K3CrO4 (I-42m): theory against experiment

Lattice constant a. Calculations give 6.469 Å with PBEsol. Measurements give 5.91 Å (β, powder, X-ray diffraction).

Lattice constant c. Calculations give 6.942 Å with PBEsol. Experiment gives 8.11 Å (β, powder, X-ray diffraction).